When Ag2ScSbO5 (P3) is calculated with r2SCAN+rVV10, the density is 6.49 g/cm³, the energy above competing phases is 43 meV/atom and the cohesive energy is 4.82 eV/atom. We ran r²SCAN on strontium phosphide (#141) (no spin) and found that its density is 2.98 g/cm³, its cohesive energy is 3.47 eV/atom and its states at Fermi level is 0.373 per eV per atom. Measurements on Sr3P2 (phase not stated) find a density of 2.68 g/cm³. We ran r²SCAN on Ga2O6TiZn (#1) and found that its density is 5.39 g/cm³, its energy above competing phases is 74 meV/atom and its cohesive energy is 5.22 eV/atom. When BeRbSb (#194) is calculated with r²SCAN, the density is 3.74 g/cm³, the energy above competing phases is 192 meV/atom and the cohesive energy is 2.56 eV/atom. When Ni2HfO5 (R-3m) is calculated with r2SCAN+U, the density is 6.59 g/cm³ and the energy above competing phases is 347 meV/atom. We ran r2SCAN+rVV10 on GaLa2Sb3 (#62) (no spin) and found that its density is 6.58 g/cm³, its cohesive energy is 4.30 eV/atom and its states at Fermi level is 0.047 per eV per atom. We ran r2SCAN+U on Co9Cu3O16 (#8) and found that its density is 6.24 g/cm³ and its energy above competing phases is 5 meV/atom. We ran r2SCAN+rVV10 on CrO7Pt2 (#4) and found that its density is 6.95 g/cm³, its energy above competing phases is 121 meV/atom and its cohesive energy is 4.56 eV/atom. When t-hafnium oxide is calculated with r²SCAN, the density is 10.50 g/cm³ and the cohesive energy is 7.77 eV/atom. As measured, HfO2 (monoclinic, P21/c) has a cohesive energy of 7.81 eV per atom (atomization enthalpy at 298 K, thermochemical cycle). As measured, HfO2 (tetragonal, P42/nmc) has a density of 10.01 g/cm³ (high-temperature phase). When Ge7Zr (#13) is calculated with r²SCAN, the density is 5.80 g/cm³, the energy above competing phases is 68 meV/atom, the cohesive energy is 4.27 eV/atom and the states at Fermi level is 0.13 per eV per atom. We ran r²SCAN on InNb3O6 (#62) and found that its density is 6.86 g/cm³, its energy above competing phases is 42 meV/atom and its cohesive energy is 6.35 eV/atom. We ran r2SCAN+U on Ni7O8 (#65) and found that its density is 6.28 g/cm³ and its energy above competing phases is 23 meV/atom.